The 60 In atoms in a-InZnO (In:Zn = 5:1) (pristine, quenched model 6) was studied in r²SCAN with semicore states (remark: such values missed their lab check, which had only other elements; a learned potential made the glass), where its mean abs(C_Q) of In-115 over all sites equals 227 MHz, its average magnitude of C_Q(¹¹⁵In) for the 29 In atoms bonded to 5 O equals 233 MHz and its average magnitude of C_Q(¹¹⁵In) for the 29 In atoms bonded to 6 O equals 219 MHz.
Within LAK on r²SCAN geometries, the 24 In atoms in In-Ga-Zn oxide (amorphous, 2:1:3 metal atomic ratio) (pristine, quenched model 5) (remark: such values missed their lab check, which had only other elements; a learned potential made the glass) is found to have a mean abs(C_Q) of In-115 over all sites of 185 MHz, an average magnitude of C_Q(¹¹⁵In) for the 10 In atoms bonded to 5 O of 207 MHz and an average magnitude of C_Q(¹¹⁵In) for the 12 In atoms bonded to 6 O of 158 MHz.
Within LAK on r²SCAN geometries, the 48 In atoms in amorphous In-Zn oxide (In:Zn = 2:1) (defect-free, quenched sample 4) (remark: such values missed their lab check, which had only other elements; a learned potential made the glass) is found to have a mean abs(C_Q) of In-115 over all sites of 200 MHz, an average magnitude of C_Q(¹¹⁵In) for the 25 In atoms bonded to 5 O of 221 MHz and an average magnitude of C_Q(¹¹⁵In) for the 20 In atoms bonded to 6 O of 172 MHz.
Within LAK on r²SCAN geometries, the 72 In atoms in amorphous-phase In$_{2}$O$_{3}$ (pristine, quenched model 6) (remark: such values missed their lab check, which had only other elements; a learned potential made the glass) is found to have a mean abs(C_Q) of In-115 over all sites of 189 MHz, an average magnitude of C_Q(¹¹⁵In) for the 3 In atoms bonded to 4 O of 227 MHz, an average magnitude of C_Q(¹¹⁵In) for the 25 In atoms bonded to 5 O of 204 MHz and an average magnitude of C_Q(¹¹⁵In) for the 43 In atoms bonded to 6 O of 179 MHz.